DFT results

crystal & space group & functional & result \\
\hline
Cs2GeW3O12 & C2 & r2SCAN meta-GGA & electron density of states mass 7.1 m_e; effective density of conduction states at 300 K 4.7e+20 per cm³; distance to the next conduction band 0.48 eV; hole mass 2.5 m_e; hole density of states mass 3.4 m_e; effective density of valence states at 300 K 1.6e+20 per cm³ \\
Sr2CoPN & P21/m, #11 & r2SCAN meta-GGA & electron density of states mass 6.4 m_e; effective density of conduction states at 300 K 4.1e+20 per cm³; distance to the next conduction band of its spin 0.00 eV; hole mass 3.6 m_e; hole density of states mass 9.7 m_e; effective density of valence states at 300 K 7.6e+20 per cm³ \\
BiAl2BO6 & C2/c, #15 & r2SCAN meta-GGA & electron density of states mass 3.2 m_e; effective density of conduction states at 300 K 1.4e+20 per cm³; distance to the next conduction band 0.79 eV; hole mass 2.4 m_e; hole density of states mass 4.1 m_e; effective density of valence states at 300 K 2.1e+20 per cm³ \\
CsAs2Se4 & P-1, #2 & r2SCAN+rVV10 & electron density of states mass 1.2 m_e; effective density of conduction states at 300 K 3.4e+19 per cm³; distance to the next conduction band 0.10 eV; hole mass 1.3 m_e; hole density of states mass 2.1 m_e; effective density of valence states at 300 K 7.7e+19 per cm³ \\
Pb3As2Te2S4 & R-3m, #166 & r2SCAN+rVV10 & electron density of states mass 0.19 m_e; effective density of conduction states at 300 K 2e+18 per cm³; distance to the next conduction band 0.43 eV; hole mass 0.35 m_e; hole density of states mass 0.38 m_e; effective density of valence states at 300 K 5.9e+18 per cm³ \\
HgP2 & P43212, #96 & r2SCAN meta-GGA & electron density of states mass 0.40 m_e; effective density of conduction states at 300 K 6.3e+18 per cm³; distance to the next conduction band 0.00 eV; hole mass 0.61 m_e; hole density of states mass 1.9 m_e; effective density of valence states at 300 K 6.6e+19 per cm³ \\
Na2BeGeS4 & I-4, #82 & r2SCAN meta-GGA & electron density of states mass 2.8 m_e; effective density of conduction states at 300 K 1.2e+20 per cm³; distance to the next conduction band 1.31 eV; hole mass 0.82 m_e; hole density of states mass 0.81 m_e; effective density of valence states at 300 K 1.8e+19 per cm³ \\
Na2Ag2NpTe4 & C2/m & r2SCAN+rVV10 & electron density of states mass 5.1 m_e; effective density of conduction states at 300 K 2.9e+20 per cm³; distance to the next conduction band of its spin 0.00 eV; hole mass 0.69 m_e; hole density of states mass 1.4 m_e; effective density of valence states at 300 K 4.1e+19 per cm³ \\